Computed values

According to the study of a defect (r²SCAN+rVV10, against HSE06's band edges), an interstitial H atom in Ag3InGa2Se6 (space group I-4, #82) has a defect formation energy E_f (EF at midgap, most favorable chemical potentials) of 1.41 eV.

At the the study of a defect (r²SCAN, against HSE06's band edges) level, an interstitial H atom in Cu2CdGeTe2S2 (space group C2, #5) shows a defect formation energy E_f (EF at midgap, most favorable chemical potentials) of 1.57 eV.

According to the study of a defect (r²SCAN+rVV10, against HSE06's band edges), an interstitial Cu atom in ordered Mg0.5Hg0.5Te (space group R3m, #160) has a defect formation energy E_f (EF at midgap, most favorable chemical potentials) of 0.60 eV and an energy to form the interstitial from its elemental reservoir at a mid-gap Fermi level of 0.60 eV.

At the the study of a defect (r²SCAN+rVV10, against HSE06's band edges) level, a Cu-for-Pb substitution in Pb2Ti3O8 (space group C2/m, #12) shows a defect formation energy E_f (EF at midgap, most favorable chemical potentials) of 0.72 eV and a defect formation energy E_f (most stable site, EF at mid-gap, growth conditions favoring the defect) of 0.72 eV.

At the the study of a defect (r²SCAN, against HSE06's band edges) level, a B-for-Si substitution in pyrochlore scandium disilicate (space group Fd-3m, #227) shows a defect formation energy E_f (EF at midgap, most favorable chemical potentials) of 2.65 eV.

According to the study of a defect (r²SCAN, against HSE06's band edges), a Ru-for-Cu substitution in Cu6Zn3Sn3Se4S8 (space group Cm, #8) has a defect formation energy E_f (EF at midgap, most favorable chemical potentials) of 2.47 eV.

According to the study of a defect (r²SCAN+rVV10, against HSE06's band edges), an interstitial Co atom in Bi4GeSe7 (space group P-3m1, #164) has a defect formation energy E_f (EF at midgap, most favorable chemical potentials) of 1.15 eV and an energy to form the interstitial from its elemental reservoir at a mid-gap Fermi level of 0.51 eV.

At the the study of a defect (r²SCAN+rVV10, against HSE06's band edges) level, a Li-for-Cd substitution in ordered Cd0.8Zn0.2Te (space group R3m, #160) shows a defect formation energy E_f (EF at midgap, most favorable chemical potentials) of 0.10 eV.

At the the study of a defect (r²SCAN, against HSE06's band edges, with one trapped carrier's self-interaction removed) level, Cu on Al's site in Al2CO (space group R-3m) shows a defect formation energy E_f (EF at midgap, most favorable chemical potentials) of 1.49 eV.

According to the study of a defect (r²SCAN, against HSE06's band edges), Bi on Se's site in CdZn4Se4S (space group Imm2) has a defect formation energy E_f (EF at midgap, most favorable chemical potentials) of 1.80 eV.

At the the study of a defect (r²SCAN, against HSE06's band edges) level, an interstitial C atom in Mg2ZnO3 (space group P-3m1, #164) shows a defect formation energy E_f (EF at midgap, most favorable chemical potentials) of 6.04 eV and an energy to form the interstitial from its elemental reservoir at a mid-gap Fermi level of 6.04 eV.

According to the study of a defect (r²SCAN+rVV10, against HSE06's band edges), an interstitial H atom in sodium tetrabromogallate (space group Pnma, #62) has a defect formation energy E_f (EF at midgap, most favorable chemical potentials) of 2.00 eV.